double perovskite FeSr2SbO6 in P21/c | r²SCAN+U | mass density 5.97 g/cm3 | energy above the convex hull of competing phases 24 meV atom⁻¹
Na2Cd(CO3)2 in R-3 | r2SCAN | mass density 3.65 g/cm3 | energy above the convex hull of competing phases 6 meV atom⁻¹ | cohesion energy 4.93 eV atom⁻¹
trigonal lithium palladium carbide Li2PdC2 in P-3m1 | r2SCAN | mass density 3.65 g/cm3 | energy above the convex hull of competing phases 78 meV atom⁻¹ | cohesion energy 4.62 eV atom⁻¹
hexagonal intermetallic W2Co3Ni3 in P63/mmc | r2SCAN | mass density 13.09 g/cm3 | energy above the convex hull of competing phases 129 meV atom⁻¹ | cohesion energy 5.41 eV atom⁻¹ | DOS at EF 0.55 per eV per atom
hexagonal intermetallic Th3RuPt2Al3 in P-62m | r2SCAN | mass density 11.12 g/cm3 | energy above the convex hull of competing phases 1 meV atom⁻¹ | cohesion energy 6.13 eV atom⁻¹ | DOS at EF 0.64 per eV per atom
hexagonal silver ruthenium fluoride AgRuF7 in P63mc | r²SCAN+rVV10 | mass density 3.84 g/cm3 | energy above the convex hull of competing phases 48 meV atom⁻¹ | cohesion energy 3.51 eV atom⁻¹
NiAs-type MoN in P63/mmc | r2SCAN | mass density 9.09 g/cm3 | cohesion energy 5.43 eV atom⁻¹ | DOS at EF 0.854 per eV per atom; vs lab value: MoN (hexagonal): density = 9.18 g/cm³ (theoretical density)
hexagonal manganese sulfide MnS3 in P63/mcm | PBE | mass density 3.45 g/cm3 | energy above the convex hull of competing phases 175 meV atom⁻¹ | cohesion energy 3.53 eV atom⁻¹ | DOS at EF 0.34 per eV per atom
L10 MnGa in P4/mmm | r2SCAN | mass density 7.33 g/cm3 | energy above the convex hull of competing phases -54 meV atom⁻¹ | cohesion energy 3.27 eV atom⁻¹ | DOS at EF 0.33 per eV per atom
monoclinic lithium dysprosium sulfide Li7DyS5 in P2/m | r2SCAN | mass density 2.81 g/cm3 | energy above the convex hull of competing phases 14 meV atom⁻¹
monoclinic CrNaSi2O6 in C2/c | r²SCAN+rVV10 | mass density 3.63 g/cm3 | energy above the convex hull of competing phases -42 meV atom⁻¹ | cohesion energy 5.98 eV atom⁻¹; vs lab value: density = 3.605 g/cm³ (ureyite (diopside type), 298 K, X-ray diffraction)
monoclinic Lu3O3ICl2 in C2/m | r²SCAN+rVV10 | mass density 7.07 g/cm3 | energy above the convex hull of competing phases 42 meV atom⁻¹ | cohesion energy 6.18 eV atom⁻¹
tetragonal copper sulfide CuS2 in P-421m | PBE | mass density 3.02 g/cm3 | energy above the convex hull of competing phases 45 meV atom⁻¹ | cohesion energy 3.30 eV atom⁻¹ | DOS at EF 0.68 per eV per atom; vs lab value: CuS2 (pyrite type, Pa-3): density = 4.24 g/cm³
orthorhombic magnesium vanadium boride MgVB4 in Pmmm, no spin | r2SCAN | mass density 3.90 g/cm3 | cohesion energy 5.65 eV atom⁻¹ | DOS at EF 0.19 per eV per atom
Li5Cr9Mo2O19 in P1 | r²SCAN+U | mass density 4.89 g/cm3 | energy above the convex hull of competing phases 74 meV atom⁻¹
FePtO3(OH) in P21 | r²SCAN+U | mass density 7.99 g/cm3
monoclinic barium aluminum phosphide Ba3Al2P4 in C2/c | r2SCAN | mass density 3.89 g/cm3 | energy above the convex hull of competing phases 9 meV atom⁻¹ | cohesion energy 4.16 eV atom⁻¹; vs lab value: Ba3Al2P4 (orthorhombic): density = 4.042 g/cm³ (200 K, X-ray density)
tetragonal barium actinium phosphide BaAc2P2 in P4/nmm | r2SCAN | mass density 5.61 g/cm3 | cohesion energy 4.57 eV atom⁻¹ | DOS at EF 0.303 per eV per atom
rhombohedral cesium osmium oxide Cs2Os2O9 in R-3m | r2SCAN | mass density 4.46 g/cm3 | energy above the convex hull of competing phases 89 meV atom⁻¹ | cohesion energy 4.56 eV atom⁻¹
Th2Si in I4/mcm | r2SCAN | mass density 9.99 g/cm3 | energy above the convex hull of competing phases 15 meV atom⁻¹ | cohesion energy 6.07 eV atom⁻¹ | DOS at EF 0.58 per eV per atom
orthorhombic Co2CsClF5 in Ima2 | r2SCAN | mass density 4.11 g/cm3 | energy above the convex hull of competing phases 27 meV atom⁻¹ | cohesion energy 4.02 eV atom⁻¹ | DOS at EF 0.57 per eV per atom
tetragonal cadmium indium oxide CdIn2O4 in P4122 | r2SCAN | mass density 6.99 g/cm3 | cohesion energy 4.09 eV atom⁻¹; vs lab value: CdIn2O4 (spinel, Fd-3m): density = 6.92 g/cm³ (powder)
trigonal Lu3H2O3F in P3m1 | r²SCAN+rVV10 | mass density 9.47 g/cm3 | energy above the convex hull of competing phases 23 meV atom⁻¹ | cohesion energy 6.15 eV atom⁻¹
rhombohedral lithium manganese bromide LiMnBr3 in R3c | r²SCAN+U+rVV10 | mass density 4.17 g/cm3 | energy above the convex hull of competing phases 28 meV atom⁻¹